DFT results

r2SCAN-L run on ordered Ta0.5Nb0.5Pt2 in Cmmm, No. 65 (remark: doubtful: it includes the strain energy of another functional's geometry) finished: excess enthalpy over a mechanical mixture of I4/mmm TaPt2 and I4/mmm NbPt2 = -0.073 meV atom⁻¹
r²SCAN run on TaNb3Pt8 in Immm (remark: doubtful: the cell and its end members may not have kept one structure) finished: excess enthalpy over a mechanical mixture of I4/mmm TaPt2 and I4/mmm NbPt2 = 0.156 meV atom⁻¹
r²SCAN run on Ta3NbPt8 in Immm (remark: doubtful: the cell and its end members may not have kept one structure) finished: excess enthalpy over a mechanical mixture of I4/mmm TaPt2 and I4/mmm NbPt2 = 0.027 meV atom⁻¹